Calculated properties

Formula & Case & Functional & Remark & Zn 2p3/2 chemical shift referenced to the substrate's own Zn 2p3/2 line [eV] \\
\hline
OH-terminated amorphous InGaZnO$_{4}$ (6.9 OH nm⁻²) & surface Zn atom (bonded to 3 O, and to Cl of the adsorbate; 3.4 Å below the adsorbate-free surface's top heavy atom) beside intact adsorbed BCl3, areal coverage of 0.86 per square nanometer & HSE06 ΔSCF on r2SCAN+rVV10 geometries & its lab check passed, but had no case like this; one small patch, and a learned potential made the glass; the surface is metastable, as it has a lower form; a bond of the surface opens & 0.50 \\